First-principles data

Within HISS, BiSc₂SbO₈(010) surface (Cmmm) (3.5 Å film) is found to have a calculated minimum vertical band gap of 3.146 eV.

A (001) slab of RbAuBr₄ (rubidium tetrabromoaurate) (P2₁/c) (8.7 Å film) was studied in sX-LDA, where its calculated minimum vertical band gap equals 2.036 eV.

PdBaO₃(112̄0) surface (P6₃mc) (11.3 Å film) was studied in LDA, where its calculated minimum vertical band gap equals 1.241 eV.

LaSO(110) surface (Cmce) (8.0 Å film) was studied in r2SCAN, where its calculated minimum vertical band gap equals 2.417 eV.

A (001)-oriented film of ZnMgO₂ (about 12 Å thick ({110} on the underlying cubic axes)) was studied in r2SCAN+D3(BJ), where its calculated minimum vertical band gap equals 1.746 eV.

Within r2SCAN, CdAuKS₂(010) surface (P2/c) (5.3 Å film) is found to have a calculated minimum vertical band gap of 2.412 eV.

Ba3AlN3 (P63/m) was studied in r2SCAN+D3(BJ)-ATM+SOC, where its calculated minimum vertical band gap equals 0.652 eV.

Sc₂GeTe₄(001) surface (P1̄) (12.8 Å film) was studied in PBEsol (remark: doubtful: the gap is so narrow that the bands may be crossed or inverted), where its calculated minimum vertical band gap equals 0.283 eV.